HSEsol predicts that the titanium gallium germanide Ti$_2$GaGe$_3$ (space group Amm2) (+1.6% biaxial strain in the (001) plane) (remark: doubtful: the k-mesh, or the interpolation on it, may be too coarse) has a density of states N(E) averaged over approximately E$_F$ ± 0.2 eV of 0.243 states/eV per atom.
rVV10 gives ZrMoSe3Te (space group P3m1) (+1% biaxial strain in the (0001) plane, other dimensions held) a density of states N(E) averaged over approximately E$_F$ ± 0.2 eV of 0.424 states/eV per atom, an E$_{strain}$ of 1.821 meV per atom and an average in-plane normal stress (+ tensile, − compressive) of 1.131 GPa.
optB88-vdW predicts that CaCo$_2$SiSb (space group I4mm) has a density of states N(E) averaged over approximately E$_F$ ± 0.2 eV of 0.634 states/eV per atom.
LDA gives Pt$_3$SSe$_2$Te$_3$ (space group P3m1) (remark: doubtful) a density of states N(E) averaged over approximately E$_F$ ± 0.2 eV of 0.370 states/eV per atom.